Crystal & System & Functional & Remark & Si 2p3/2 binding energy (referenced to the vacuum level of the adsorbate-free surface, calibrated to one measured line) [eV] & Binding energy offset of the silicon 2p3/2 photoemission peak from the substrate's own peak [eV] & Si 2p3/2 initial-state shift vs. the substrate line [eV] & Si 2p3/2 core-level shift from the substrate line (final-state part only) [eV] \\
\hline
clean (10-10) surface of β-Si3N4 & surface Si atom (bonded to 3 N, and to O of the adsorbate; 0.3 Å above the adsorbate-free surface's top heavy atom) beside intact adsorbed EtOH, adsorption density 0.76 nm⁻² & r2SCAN ΔSCF on r2SCAN+rVV10 geometries & its lab check passed, but had no case like this; a bond of the surface opens & 108.39 & 1.00 & 0.78 & 0.22 \\
bare silicon (111) in the adatom and rest-atom (2×2) reconstruction & surface Si atom (bonded to 3 Si, and to Al of the adsorbate; 1.0 Å below the adsorbate-free surface's top heavy atom; one of 2 alike) beside reacted AlMe3 (split into C2H6Al (on Si) and CH3 (on Si)), adsorption density 0.65 nm⁻² & r2SCAN ΔSCF on r2SCAN+rVV10 geometries & its lab check passed, but had no case like this; the real surface's full reconstruction is left out; other products may be lower & 103.40 & -0.67 & -0.66 & -0.01 \\